{"compound": "InBP2", "space_group": "R3m", "system": "(11-20)-oriented surface, 7.3 Å thick film", "method": "PBEsol+D3(BJ)", "IP [eV]": 4.95}
{"compound": "In2SeS", "space_group": "Pmn21", "system": "(100)-oriented surface, 4.0 Å thick film", "method": "HSE06@PBE", "IP [eV]": 5.82}
{"compound": "AlTaO4", "space_group": "Pbcn", "system": "(010) surface, 5.6 Å film", "method": "GGA-PBEsol", "IP [eV]": 7.56}
{"compound": "Cd3Hg3S3TeSe2", "space_group": "P31m", "system": "(10-10)-oriented surface, 12.8 Å thick film", "method": "GGA-PBEsol", "IP [eV]": 5.53}
{"compound": "CaHCl", "space_group": "P63/mmc", "system": "(11-20) surface, 3.8 Å film", "method": "PW91", "IP [eV]": 5.46}
{"compound": "CdCl2-type nickel iodide", "system": "two-dimensional structure, 1L", "method": "DFT-LDA", "remark": "not the ground state", "IP [eV]": 5.25}
{"compound": "monoclinic hafnium oxide", "space_group": "P21/c", "system": "(001)-oriented surface, 5.2 Å thick film", "method": "GGA-PBEsol", "IP [eV]": 7.18}
{"compound": "RbBr", "system": "(001) film, about 10 Å thick, with Ag for the outermost Rb", "method": "vdW-DF-C09", "IP [eV]": 6.54}
{"compound": "MgCd2SeTe2", "space_group": "P3m1", "system": "(11-20) surface, 6.8 Å film", "method": "GGA-PBE", "IP [eV]": 5.49}
{"compound": "Ga3AlAs3Sb", "space_group": "P3m1", "system": "(11-20)-oriented surface, 6.2 Å thick film", "method": "GGA-PBE", "IP [eV]": 5.13}
{"compound": "Ge2SSe", "system": "two-dimensional structure", "method": "HSEsol", "IP [eV]": 5.19}
{"compound": "InOBr (indium oxybromide)", "space_group": "Pmmn", "system": "two-dimensional structure, 1L", "method": "PBE+D3(BJ)", "IP [eV]": 7.16}
{"compound": "GaAlP2", "space_group": "R3m", "system": "(11-20)-oriented surface, 11.7 Å thick film", "method": "WC", "IP [eV]": 5.36}
{"compound": "KH2N", "space_group": "P42/ncm", "system": "(100)-oriented surface, 12.4 Å thick film", "method": "r²SCAN", "IP [eV]": 3.63}
{"compound": "SnSiO4", "space_group": "P21212", "system": "(010)-oriented surface, 7.4 Å thick film", "method": "r²SCAN+rVV10", "IP [eV]": 7.32}
{"compound": "Cu3In2AlO6", "space_group": "C2/m", "system": "(100)-oriented surface, 7.0 Å thick film", "method": "GGA-PBEsol", "IP [eV]": 5.65}
{"compound": "β-mercury sulfide", "system": "(110)-oriented surface, 18.7 Å thick film", "experiment": "HgS (phase not stated): ionisation energy = 5.9 eV (photoelectric threshold)", "method": "GGA-PBEsol", "IP [eV]": 5.47}
{"compound": "In2Ga2P3Bi", "space_group": "Cm", "system": "(010)-oriented surface, 4.1 Å thick film", "method": "GGA-PBEsol", "IP [eV]": 5.07}
{"compound": "Mg2SSe", "space_group": "P4/mmm", "system": "(110)-oriented surface, 10.6 Å thick film", "method": "DFT-LDA", "IP [eV]": 5.58}
{"compound": "TiSiC2", "space_group": "P63mc", "system": "(11-20) surface, 7.9 Å film", "method": "GGA-PBE", "IP [eV]": 4.17}
{"compound": "In3P2As", "space_group": "P3m1", "system": "(11-20) surface, 4.2 Å film", "method": "GGA-PBEsol", "IP [eV]": 5.29}
{"compound": "GaAlNAs", "space_group": "R3m", "system": "(11-20)-oriented surface, 7.1 Å thick film", "method": "DFT-LDA", "IP [eV]": 4.98}
{"compound": "SnBiSbTe4", "space_group": "R3m", "system": "two-dimensional structure, 1L", "method": "GGA-PBE", "remark": "doubtful", "IP [eV]": 4.94}
{"compound": "Al2GeSiO7", "space_group": "Cm", "system": "(010) surface, 7.8 Å film", "method": "DFT-LDA", "IP [eV]": 7.54}